Calculated properties

Formula; Space group; Case; Functional; Remark; Defect formation energy [eV]
tetragonal CuRb₂F₅; P4/mmm; Cuᵢ⁰, vs. pure elements, 32 atoms/cell; HSE06 hybrid DFT; -; -3.6
monoclinic AgAu₆Zr; C2/m; Va_Zr⁰, vs. pure elements, 32 atoms/cell; GGA-PBEsol; -; 2.9
CrAlF6; P-31c; neutral F vacancy, 48-atom cell, from the pure elements; r2SCAN meta-GGA; -; 5.4
La6Al2O; Fm-3m; neutral La interstitial, 36-atom cell, from the pure elements; r2SCAN meta-GGA; doubtful; 1.6
trigonal Ga₂Fe₆B; P31m; Va_Fe⁰ (9-fold site), vs. pure elements, 27 atoms/cell; HSE06 hybrid DFT; doubtful: it includes the strain energy of another functional's geometry; 1.3
orthorhombic AlInAsSb; Pmmn; Al_Sb⁰, vs. pure elements, 32 atoms/cell; rVV10; doubtful: it includes the strain energy of another functional's geometry; -0.1
SrAgVTe3; P21/m; neutral V-on-Te antisite (next to 1 Ag and 2 V), 24-atom cell, from the pure elements; HSE06 hybrid DFT; doubtful: it includes the strain energy of another functional's geometry; 1.5
monoclinic Al₂In₄N₅As; Cm; As_In⁰ (site 3 of 4), vs. pure elements, 36 atoms/cell; PET-OMat-S (machine-learned potential); -; 1.7